Simulation summary

Crystal; Symmetry; Case; Functional; Remark; Result
the reaction H2* → 2 H* on Al-terminated γ-TiAl(110) precovered with 4.4 N(CH3)2 per nm²; -; 1.37 nm² cell; harmonic transition-state theory on RPBE//rev-vdW-DF2; the saddle is mainly another motion than the bond's breaking; "log10 of the reverse reaction rate per site in s⁻¹ at unit coverages and 300 °C -4.6; log₁₀ of the reaction probability per gas-surface collision at 300 °C, without blocking by the layer -9.4"
tetragonal TiBaO3; P4mm, #99; Ir substituting for Ti (Ir_Ti), using elemental reference phases for the atomic chemical potentials; rev-vdW-DF2 with HSE06 band edges; "the perfect host is probably unstable at 0 K; not checked against measurements"; "formation energy with the Fermi level at midgap 7.64 eV; favoured charge state with the Fermi energy at the middle of the band gap 0.00 e"
excess fluorine atom in a-Ru72B28; -; one cell, deepest site, nearby atoms: Ru (2.16, 2.23, 2.31, 2.37, 2.58 Å), ZPE omitted; RPBE on rescaled r²SCAN geometries; "not checked against measurements; a most stable site has a host atom moved to another place, and a lower one may have been missed; a learned potential made the glass"; solution energy E_sol at the lowest-energy site (per atom, referenced to F2 gas) 0.18 eV
monoclinic HfO2; P2_1/c, #14; Sn substituting for Hf adjacent to La substituting for Hf (Sn_Hf–La_Hf), charge 0, spin 1/2, about C1 symmetry, nucleus: Hf with 7 O at 2.03 to 2.21 Å, 2.18 Å from the atom with the most spin; DD-PBE0 on HSE06 geometries; -; ∫(ρ↑ − ρ↓) dV over the atom's Voronoi cell -0.006 electrons
MoN; Pnma, #62; Sc substituting for Mo (Sc_Mo); r2SCAN; "not checked against measurements; the perfect host can distort, which makes this less sure"; Sc impurity formation energy, referenced to bulk Sc and bulk Mo -2.52 eV
alpha-quartz GeO2; P3121; N on O's site next to interstitial H, charge +1, C1 symmetry, local vibrational mode: the 2nd highest of 3, a bend or wag of H across its bond to N; r2SCAN; -; ν_harm(¹⁵N) − ν_harm(¹⁴N) for isotopic substitution of the defect N -5.0 1/cm
amorphous In-Ga-Zn oxide (In:Ga:Zn = 1:4:1); -; "Zn atom (bonded to 5 O; 3.68 Å from the defect) at an O vacancy holding one H (charge -1; as H on metal; the missing O was bonded to 3 Ga and 1 Zn; nearest metals Ga at 1.5 Å, Ga at 1.8 Å, Zn at 2.2 Å, Ga at 2.4 Å and Zn at 3.4 Å)"; r2SCAN; "such values missed their lab check; a learned potential made the glass; it may ionize in a larger cell; metals trap two of the electrons, and in HSE06 such forms are almost never as stable as charge +1"; "⁶⁷Zn quadrupolar coupling constant C_Q 18.4 MHz; η (EFG) 0.45"
interstitial O in the subsurface of ferromagnetic Co(0001); -; least tightly bound of 2 adsorbed O per cell (4.2 per nm²), incorporated at its most favorable site up to 2.15 Å into the slab, with the others kept on the surface; RPBE on rescaled rev-vdW-DF2 geometries; the same calculation in rev-vdW-DF2 missed its lab check on pure metals; energy relative to adsorbed O 2.46 eV
CH3OH* dissociation to CH3O* + H* on the (110) face of Al-terminated D0₂₃ (ZrAl3-type) ZrAl3; -; -; harmonic transition-state theory on r²SCAN+rVV10//rev-vdW-DF2; the same calculation in rev-vdW-DF2 missed its lab check on barriers; "log10 of the forward rate coefficient in s⁻¹ at 200 °C 9.2; log10 of the forward rate coefficient in s⁻¹ at 300 °C 9.9; log10 of the forward rate coefficient in s⁻¹ at 400 °C 10.3; log10 of the reverse reaction rate per site in s⁻¹ at unit coverages and 300 °C -2.8; log₁₀ of the surface reaction probability per collision from the gas phase at 300 °C 0.0"
uncoated AlN(10-10) substrate; -; ordered monolayer of the carboxylic acid C13H26O2 (R-COOH → RCOO* + H*, R = dodecyl, H* on a surface anion), 2.59 molecules/nm², 2 per cell; r²SCAN+rVV10 on rev-vdW-DF2 geometries; "this kind of calculation missed its lab check; such changes were mostly too negative"; Φ_coated − Φ_uncoated (step in E_vac at zero band bending) -1.50 eV
tungstenite (WS2); P6_3/mmc, #194; W vacancy adjacent to Nb substituting for W (V_W–Nb_W), 2H polytype, at the measured lattice, charge -1, atom: S with 1 W at 2.36 Å and 1 Nb at 2.40 Å, 2.4 Å from the defect; r2SCAN; -; "S Bader charge q (ground state) -0.66 e; shift in the QTAIM atomic charge of S from its value in the defect-free crystal 0.02 e"
2H polytype of WS2 (P63/mmc) with chlorine replacing 6.25% of the sulfur (2.3×10²¹ dopant atoms per cm³); -; bulk layered crystal, periodic neutral dopants, undoped r2SCAN+rVV10 lattice, site symmetry 3m, no SOC; r²SCAN on r²SCAN+rVV10 geometries; "not checked against measurements; another form is close in energy, and other methods may prefer it"; "energy of the conduction valley at 0.25 of the way from K to H relative to the band edge in the undoped host 0.168 eV; Δ energy of the conduction valley 0.25 of the way from K to H above the CBM, doped vs. undoped 0.199 eV"
gaseous Hf(Si(CH3)(OSiH3)2)(MeCp)2(CH3); -; -; ωB97X-D3(BJ); -; net dipole moment 4.48 D
Si(100)-(2×1), with one H on each dimer atom; -; etch step (*Si)2(*SiH)Si• + F2(g) → (*Si)2(*SiH)SiF + F(g) (the dangling bond taking F from F2), 1.18 nm² cell; HSE06-D3(BJ)//r²SCAN+rVV10; "not checked against measurements; other bonds change too"; "ΔE (separated reactants → separated products) -4.17 eV; ΔE_rxn from isolated reactants to adsorbed products (before desorption) -7.99 eV; desorption energy of the gas-phase product 3.82 eV"
post-reaction complex of the ligand exchange TaF5 + SiCl(CH3)3 → TaClF4 + SiF(CH3)3 in the gas phase; -; singlet state; r²SCAN-D4//ωB97X-D3(BJ); not checked against measurements; 298 K enthalpy referenced to the isolated reactants -73.6 kJ mol⁻¹
antipolar orthorhombic (Pbca) Hf0.5Zr0.5O2 with Lu on 6.25% of the cation sites and compensating vacancies on 1.56% of the O sites; -; clamped to the polar phase's (111) plane at +2% biaxial strain, in its own lowest orientation, one quasi-random Hf15Zr15Lu2O63 cell; HSE06 on r²SCAN+rVV10 geometries; not checked against measurements; energy referenced to the polar Pca21 film -2.2 meV per formula unit
Hf(NH)F2(a) → HfNF2(a) + H(a) on HfN(100)-Hf/N; -; -; r²SCAN+rVV10//rev-vdW-DF2; "the same calculation in rev-vdW-DF2 missed its lab check; the barrier may be too low, as DFT didn't follow the whole path"; energy barrier for the surface reaction from the adsorbed initial state 0.93 eV
AlNi; Pm-3m, #221; C-O pair (C off-centre on a vacant Ni site and O off-centre on a vacant Ni site), CsCl-type structure, 108-site supercell, pair separation 2.76 Å (ideal site separation 2.86 Å), 2 shared host neighbours, C coordinated by 1 Ni and 4 Al, O by 4 Al and 1 Ni; r2SCAN; "not checked against measurements; the lone C has another site of nearly the same energy; may include binding to the vacancies beside the guests"; binding energy (positive for attraction) 0.428 eV
a-InGaZnO4 terminated by OH at an areal density of 6.9 nm⁻²; -; "band of the Ga-O stretch of O bonded to Ga and Si (mixed with the symmetric Si-O stretch of O bonded to Ga and Si; the lower in wavenumber of 2 such; one mode per cell) at the reacting site after the step O-H* + O-SiMe2(NMe2)* → (O)2SiMe2* + HNMe2 (earlier: SiMe2(NMe2)2 binds at O-H and loses NMe2 as HNMe2), lateral cell size 1.2 nm²"; rev-vdW-DF2; "not checked against measurements; one small patch, and a learned potential made the glass; the product may have lower forms"; out-of-plane IR intensity per cell 17 km/mol
ordered Hf0.5Zr0.5O2; Pc, #7; Ag substituting for Hf (Ag_Hf), spin state with total moment 2 μB for defect charge +1 and 1 μB for defect charge 0, metastable form of the defect at charge 0; r2SCAN; "the same atoms are lower as another defect; the spin is unsure; one charge would lose its carrier to a band; such energies were too low in their lab check"; vertical luminescence energy for conduction-band electron capture, initial defect charge +1 3.75 eV
step Ru(acac)2(CO)2* → Ru(CH3C(O)CHC(CH2)O)(acac)(CO)2* + H* on the (10-15) face of ruthenium precovered by 5.9 Si atoms per nm²; -; 1.69 nm² cell, acac: acetylacetonate; harmonic transition-state theory on r²SCAN+rVV10//rev-vdW-DF2; "the same calculation in rev-vdW-DF2 missed its lab check on clean surfaces' barriers; may be too fast, as any rise to the separated fragments isn't counted"; "log10 of the forward rate coefficient in s⁻¹ at 200 °C 9.1; log10 of the forward rate coefficient in s⁻¹ at 300 °C 9.6; log10 of the forward rate coefficient in s⁻¹ at 400 °C 9.9; log₁₀ of the surface reaction probability per collision from the gas phase at 300 °C 0.0"
Ti(0001) bearing 3.4 terrace Br per nm²; -; etch step *TiBr2 + *Br → TiBr3(g) (the Ti is an adatom, and takes Br from the terrace), lateral cell area of 1.19 nm²; RPBE//r²SCAN+rVV10; "not checked against measurements; a higher saddle may lie on the way; its electronic state is in doubt; r2SCAN+rVV10's magnetism here may be an artefact; the open-shell product is less sure"; overall energy barrier, desorption included (largest energy rise from any state to any later state) 3.47 eV
Cl transport along the Σ9 (221) symmetric [1-10]-tilt grain boundary in face-centered cubic Cu; -; -; PBEsol; "the same calculation in r2SCAN missed its lab check; may depend on the cell's width"; "activation energy in the easiest direction minus the bulk value -0.96 eV; difference between grain-boundary and bulk activation energies plus segregation energy (lowest-barrier direction) -1.66 eV"
glassy ZrO2; -; reaction Zr-O + H2S → Zr-SH + H-O of one molecule with one Zr-O bond, site selected for a low-lying product state, Zr–O distance 1.96 Å, first shell of 6 O for the attacked Zr and 2 Zr for the leaving O, Zr–O–Zr = 146°; r²SCAN+rVV10; "barely checked against measurements; a learned potential made the glass; other bonds change too; probably about 0.2 eV too low, to judge by coupled cluster on molecules; the search is unsure in glasses with a metal"; "reaction barrier measured from the free molecule and the empty glass 1.36 eV; activation energy E_a from the lowest-energy pre-reaction state at the bond 0.56 eV"
amorphous GaZnO_x (Ga/Zn = 2/1); -; O atom (neighbours Ga at 1.85 Å (which has 5 O), Ga at 1.86 Å (4 O), Zn at 2.05 Å (5 O)), sample 3, generated by quenching, no defect introduced, smeared by 1 eV, energy axis anchored to the peak position measured for ZnO; r²SCAN with a full core hole; "such values missed their lab check; a learned potential made the glass"; "rising-edge energy at 0.25 Mb in the O K-edge absorption spectrum 532.48 eV; spectral centroid E_c of the oxygen K-edge absorption in the range 528 to 548 eV 538.66 eV; location of the 1st of 3 maxima in the O K-edge absorption cross-section 534.6 eV; O K-edge absorption peak energy (2nd of 3 peaks) 537.6 eV; energy of the 3rd of 3 peaks in the O K-edge XAS spectrum 545.4 eV"
initially bare TaN(100) in its cubic phase, after O-for-N substitution of 7.8 N per nm² at 2 O per N; -; removal of one surface atom as TaO2(g), lateral cell area of 0.77 nm²; r²SCAN+rVV10; "not checked against measurements; a rebuilt layer, which a real surface needn't reach; an upper bound; r2SCAN+rVV10's magnetism here may be an artefact; the slab may be too thin; the starting surface has a lower form"; lowest removal energy found among the sites, with any ligands supplied by the surface 8.73 eV
amorphous phase of In-Ga-Zn-O with 4:1:1 cation stoichiometry; -; "O atom (bonded to 2 In, 1 Ga and 1 Zn; 3.01 Å from the defect) at interstitial H (charge -1; as a hydroxyl; nearest metals Ga at 2.5 Å, Ga at 2.5 Å, In at 2.6 Å, In at 2.7 Å and In at 2.8 Å)"; HSE06 on r²SCAN geometries; "such values missed their lab check; a learned potential made the glass; the structure isn't a minimum in HSE06; metals trap two of the electrons, and in HSE06 such forms are almost never as stable as charge +1"; ¹⁷O quadrupole coupling C_Q (eQV_zz/h) -0.98 MHz
alpha-Al2O3; R-3c; Hf on Al's site next to Zn on Al's site, charge +1, spin 1/2, about C1 symmetry, nucleus: O with 3 Al at 1.84 to 1.94 Å and 1 Zn at 1.91 Å, 3.08 Å from the atom with the most spin; HSE06; HSE06, which gave the structure, may spread the hole too far; "smallest-magnitude principal value of the ¹⁷O hyperfine tensor 5.84 MHz; ¹⁷O principal hyperfine coupling constant (middle by magnitude) 5.89 MHz; largest-magnitude principal value of the ¹⁷O hyperfine tensor -24.7 MHz; core-polarization contribution to the ¹⁷O isotropic hyperfine coupling constant 8.29 MHz"
an O vacancy with added H and F near the interface of orthorhombic Hf0.5Zr0.5O2(100) on amorphous SiO2; -; 0.3 Å into the orthorhombic Hf0.5Zr0.5O2 from interface 1; HISS; "one site in one model; the same calculation in HSE06 missed its lab check"; "CTL (+2/0) relative to the o-Hf0.5Zr0.5O2 VBM 4.22 eV; CTL (0/-2) relative to the o-Hf0.5Zr0.5O2 VBM 5.86 eV"
V_S–N complex near the a-HfO2/1L-MoS2 interface; -; z = 1.5 Å into the MoS2 monolayer, with z = 0 at interface 1; TASK; "one site in one model; the same calculation in HSE06 missed its lab check"; "(+1/0) charge transition level above the VBM of monolayer MoS2 0.30 eV; (0/-1) charge transition level above the VBM of monolayer MoS2 0.78 eV"
gaseous Si(OEt)4; -; name: tetraethoxysilane (TEOS); G0W0@ωB97X-D3(BJ)//ωB97X-D3(BJ); -; "IE of occupied level 7, numbered from the top with degenerate levels merged 13.6 eV; IE of occupied level 8, numbered from the top with degenerate levels merged 13.8 eV; IE of occupied level 9, numbered from the top with degenerate levels merged 14.4 eV; IE of occupied level 10, numbered from the top with degenerate levels merged 15.0 eV; IE of occupied level 11, numbered from the top with degenerate levels merged 15.6 eV; IE of occupied level 12, numbered from the top with degenerate levels merged 15.8 eV"
breakdown of Rh(CH2CHCH2)(CO) already adsorbed on rhodium (100) into Rh(CH2CHCH2)* and CO*; -; -; harmonic transition-state theory on optB88-vdW//rev-vdW-DF2; the same calculation in rev-vdW-DF2 missed its lab check on barriers; "log10 of the forward rate coefficient in s⁻¹ at 200 °C 10.0; log10 of the forward rate coefficient in s⁻¹ at 300 °C 10.4; log10 of the forward rate coefficient in s⁻¹ at 400 °C 10.7; log10 of the reverse reaction rate per site in s⁻¹ at unit coverages and 300 °C 9.9"